Task: estimate the DFT-r2SCAN result for the (10-10) facet of BaSn3O4 (space group P-62c, no. 190) (top layer Sn, then BaO, from the bulk band edges).
Answer: EA 2.38 eV

Q: What does DFT-HSE06 give for the (001) facet of Ba2YMoO6 (space group P-1, no. 2) (top layer O, then 2 Ba, from the bulk band edges)?
A: The EA is 1.24 eV.